Calculated properties

[r2SCAN] stannite CZTS, Pb substitutional on Zn, site fraction 1/4: theoretical maximum gap around the Fermi energy = 0.228 eV, theoretical electronic gap between occupied and empty levels = 0.228 eV
[MACE-MPA-0 (machine-learned potential)] CsKSiH6 (space group F-43m), neutral Cs vacancy, 72-atom cell, from the pure elements: energy of formation = 1.51 eV
[r2SCAN+D3(BJ)] InRhF6 (space group C2/m), neutral F vacancy (site 2 of 2), 32-atom cell: total spin moment per cell = 1 μ_B, maximum spin magnetic moment on a single atom = 0.686 μ_B
[SevenNet-0 (machine-learned potential)] CoPS (space group Pca21), (100) surface, 10.7 Å film: surface energy γ = 0.61 J m-2
[optPBE-vdW] skutterudite BaRu4Sb12, Pt substitutional on Ru, site fraction 1/8: N(E) within ~0.4 eV of EF = 0.444 states/eV per atom
[r2SCAN] Zn3S2Se (space group P3m1), Cl substitutional on Se, site fraction 1/4: cell parameter a = 3.886 Å, c-axis lattice parameter = 9.593 Å, average of the 4 shortest interatomic distances from the doping site = 2.559 Å, per-atom volume change ΔV/V0 = 1.637 %
[PBEsol] Sc5RuAl4 (space group P4/mmm), (110) face, 7.0 Å slab: N(E) within ~0.2 eV of EF = 0.921 states/eV per atom
[r2SCAN] HfCrAlC (space group P-6m2), neutral Al self-interstitial, supercell of 32 atoms: largest displacement of a host atom = 0.879 Å
[HSE06] Al2Si2O7, (010) surface slab, ca. 12 Å thick, in the ordered crystal's own setting, outermost Al sites occupied by Ga: E_vac − E_CBM = 2.77 eV
[r2SCAN+D3(BJ)-ATM] CaRu2O6 (space group P-31m), neutral Ca antisite on the Ru site, 27-atom supercell, referenced to the pure elements (remark: doubtful: the cells may be in different spin or electronic states, so their differences needn't come from the stated change): energy of formation = -3.63 eV
[HSE06] RuCoAl2 (space group Pmm2), neutral C interstitial defect, supercell of 24 atoms: N(E) within ~0.4 eV of EF = 0.218 states/eV per atom
[r2SCAN] YPt2Cu (space group I4/mmm), (100) face, 6.1 Å slab: theoretical band gap Eg = 0.00 eV
[TASK] ZnAlPS, (11-20) surface slab, thickness ≈ 13 Å, indices referred to the ordered cell: E_vac − E_CBM = 3.51 eV
[MACE-MPA-0 (machine-learned potential)] C15 LaCo2 (space group Fd-3m): highest zone-center phonon frequency of the computed cell = 165.7 cm^-1
[PBEsol] PtAl, (110) surface slab, ~9 Å thick, outermost Al replaced by Ga: mean nearest-neighbour (NN) spacing = 2.575 Å, thickness t measured between outermost atomic centres = 6.751 Å, nearest-neighbour separation between a substitutional atom and the host film = 2.666 Å
[HSE06] Au3SbBi2 (space group Cmcm), (100) face, 6.8 Å slab: work function Φ = 4.22 eV